First-principles data

HgZn2S3 (space group Imm2), (100) surface plane, 3.9 Å film
functional: EV93
computed minimum direct energy gap: 2.307 eV

Hf2Ge (space group I4/mcm), Pd substituting for Hf, 1 in 16
functional: r²SCAN
energy of substitution: 1.59 eV

La6CN2O3 (space group C2/m), F dopant on an O site (F_{O}) (site 1 of 2), 11.1% F
functional: PBEsol
density of states within about 0.4 eV of the Fermi energy: 0.274 states/eV per atom

VW2 (space group I4/mmm), Sn dopant on a vanadium site (Sn_{V}), 1 in 9
functional: BEEF-vdW
energy of substitution: 2.41 eV

U2Ir2Sn (space group P4/mbm), In substituting for Sn, 25% In
functional: HISS
density of states within about 0.4 eV of the Fermi energy: 0.435 states/eV per atom
spin polarization P close to the Fermi level: 12.05 %
largest atomic spin magnetic moment: 1.922 Bohr magnetons

VWPt6 (space group P-6m2), neutral H interstitial (H_{i}), 24-atom cell
functional: HSE06
density of states within about 0.4 eV of the Fermi energy: 0.380 states/eV per atom

LuB2C (space group Pbam), (100) surface plane, 13.3 Å film
functional: PET-MAD-S 1.6 (machine-learned potential)
γ_surf: 2.77 J/m2

Fe5Pt4 (space group I4/mmm)
functional: PBEsol
magnetic moment: 1.67 Bohr magnetons per atom

CaB2C2 (space group I4/mcm)
functional: PET-OMat-S (machine-learned potential)
isotropic shear modulus μ (Hill approximation): 86.71 GPa
Hill-averaged Young's modulus: 212.1 GPa
second-order elastic constant C11: 406.9 GPa
second-order elastic constant C12: 206.8 GPa
second-order elastic constant C13: 19.72 GPa
second-order elastic constant C33: 124.5 GPa

In4P2AsSb (space group Pm), neutral Sb on the In site (Sb_{In}) (site 7 of 8), 32-atom cell
functional: HSE06
computed HOMO-LUMO gap: 0.000 eV
total spin moment per cell: 0.001 Bohr magnetons
largest atomic spin magnetic moment: 0.001 Bohr magnetons

Ag2CdGeS4 (space group I-42m), neutral Ag-site vacancy (V_{Ag}), 32-atom cell, from the pure elements
functional: PBEsol
E_form: 0.78 eV

L12 CrPt3 (space group Pm-3m), (111) surface, 8.9 Å film
functional: HSE06
remark: doubtful
density of states within about 0.2 eV of the Fermi energy: 0.666 states/eV per atom